PBEsol gives Sn at the In position (site 1 of 4) in Mg<sub>2</sub>In<sub>9</sub>Ga (space group P4/mmm) (5.56% Sn doping) a density of electronic states g(E) within roughly 0.4 eV on either side of the Fermi level of 0.430 states/eV per atom.
PBEsol predicts that Mn at the Ru position (site 2 of 2) in Ru<sub>3</sub>Ni<sub>2</sub>Al<sub>5</sub> (space group P2/m) (11.1% Mn doping) has a density of electronic states g(E) within roughly 0.4 eV on either side of the Fermi level of 0.343 states/eV per atom, a spin polarization around the Fermi energy of -16.94 %, a M<sub>tot</sub> per cell of 2.79 μB and a largest atomic spin magnetic moment of 2.561 μB.
PBEsol predicts that La<sub>2</sub>Nb<sub>25</sub>C<sub>27</sub> (space group R-3m) (long dopant–dopant distance) (remark: doubtful) has a pairwise interaction energy ΔE<sub>int</sub> (positive = repulsive) of -0.302 eV.
HSE06 predicts that a neutral Y antisite on the Sc site in YScAs<sub>2</sub>O<sub>8</sub> (space group I-4m2) (supercell of 48 atoms) has a computed largest E<sub>g</sub> near the Fermi energy of 6.152 eV and a computed energy gap between occupied and unoccupied states of 6.152 eV.